{"formula": "Ti₃NiIr₂In₂Al", "sg": "#38", "xc": "DFT (r2SCAN)", "remark": "metallic, and in good metals electrons carry most of the heat", "B/G ratio": 2.04, "P-wave velocity V_P [km s⁻¹]": 5.30, "transverse speed of sound [km s⁻¹]": 2.88, "v_m [km s⁻¹]": 3.22, "Debye temperature θ_D [K]": 381, "theoretical minimum κ_L [W m⁻¹ K⁻¹]": 0.97}